DFT results

[DD-r2SCANH] wurtzite-derived BeSiN2: offset of the lowest direct gap above the band gap computed with DD-r²SCANH = 0.17 eV
[DD-r2SCANH with spin-orbit coupling] Sr3MoN4 in C2/c: offset of the lowest direct gap above the band gap computed with DD-r²SCANH = 0.00 eV
[DD-r2SCANH with spin-orbit coupling] La3AlO6 in Cmc2_1: offset of the lowest direct gap above the band gap computed with DD-r²SCANH = 0.06 eV
[DD-r2SCANH with spin-orbit coupling] Sr2SiS4 in P2_1/m: offset of the lowest direct gap above the band gap computed with DD-r²SCANH = 0.19 eV
[DD-r2SCANH with spin-orbit coupling] spinel CuAl5S8: offset of the lowest direct gap above the band gap computed with DD-r²SCANH = 0.02 eV
[DD-r2SCANH with spin-orbit coupling] ScGaO3 in Pnma: offset of the lowest direct gap above the band gap computed with DD-r²SCANH = 0.00 eV
[DD-r2SCANH] CaAl2SiN4 in I-42m: offset of the lowest direct gap above the band gap computed with DD-r²SCANH = 0.30 eV
[DD-r2SCANH with spin-orbit coupling] Ca3ZnO4 in P4/mmm: offset of the lowest direct gap above the band gap computed with DD-r²SCANH = 0.30 eV
[DD-r2SCANH with spin-orbit coupling] clinoenstatite-type MgGeO3: offset of the lowest direct gap above the band gap computed with DD-r²SCANH = 0.13 eV
[DD-r2SCANH with spin-orbit coupling] scheelite-type YVO4 in I41/a: offset of the lowest direct gap above the band gap computed with DD-r²SCANH = 0.00 eV
[DD-r2SCANH with spin-orbit coupling] Cs2K2OI2 in I4/mmm: offset of the lowest direct gap above the band gap computed with DD-r²SCANH = 0.00 eV
[DD-r2SCANH] anhydrite II (CaSO4): offset of the lowest direct gap above the band gap computed with DD-r²SCANH = 0.53 eV
[DD-r2SCANH with spin-orbit coupling] BiScSe3 in Pnma: offset of the lowest direct gap above the band gap computed with DD-r²SCANH = 0.07 eV
[DD-r2SCANH with spin-orbit coupling] MgZn4Se5 in P3m1: offset of the lowest direct gap above the band gap computed with DD-r²SCANH = 0.00 eV
[DD-r2SCANH with spin-orbit coupling] InAlTe3 in Cc: offset of the lowest direct gap above the band gap computed with DD-r²SCANH = 0.32 eV
[DD-r2SCANH with spin-orbit coupling] ordered GeSe0.5S0.5 in P2_1/m: offset of the lowest direct gap above the band gap computed with DD-r²SCANH = 0.14 eV